Computed values

Formula  System  Functional  Remark  Result
non-crystalline InGaZnO4 formed by cooling at 270 kelvin per picosecond  O atom (neighbours Ga at 1.87 Å (which has 4 O), Zn at 1.99 Å (4 O), Zn at 2.07 Å (4 O), Zn at 2.15 Å (6 O)), defect-free, quenched sample 4, 1 eV broadening, energy scale calibrated to ZnO's measured peak  r2SCAN with a full core hole  not checked against measurements; a learned potential made the glass  maximum cross-section σ_max of the 1st of 2 O K-edge absorption peaks 1.19 Mb; cross section at the 2nd of 2 maxima in the O K-edge NEXAFS 1.24 Mb
IrH* → Ir* + H* on the Al,Ir-terminated (110) face of IrAl  -  r2SCAN+rVV10//rev-vdW-DF2  the same calculation in rev-vdW-DF2 missed its lab check  intrinsic activation energy of the surface step, from the adsorbed reactant 0.01 eV